Computed values

SrP3 (C2/m) | DFT (r2SCAN) | D(EF) 0.006 per eV per atom
Ni3Ca4C4N (C2/m) | DFT (r2SCAN) | D(EF) 0.30 per eV per atom
BaAg3 (Pmmn) | DFT (r2SCAN) | D(EF) 0.38 per eV per atom
SnAl2Y2Si (Amm2) | DFT (r2SCAN) | D(EF) 0.28 per eV per atom
In3Mg2Sc3 (Immm) | DFT (r2SCAN) | D(EF) 0.55 per eV per atom
PtCoFe4Si2 (P-4m2) | DFT (r2SCAN) | D(EF) 0.21 per eV per atom
Ga2CoSc6 (P-62m) | DFT (r2SCAN) | D(EF) 0.54 per eV per atom
Ag2GeTe3 (Imm2) | r2SCAN+rVV10 | D(EF) 0.17 per eV per atom
V2Hf (I4122) | DFT (r2SCAN) | D(EF) 1.24 per eV per atom
AlGa3Pd4Ca2 (P-4m2) | DFT (r2SCAN) | D(EF) 0.49 per eV per atom
AlRuCoGe (F-43m) | DFT (r2SCAN) | D(EF) 0.28 per eV per atom
Zn3Co2Y4 (P2/m) | DFT (r2SCAN) | D(EF) 0.60 per eV per atom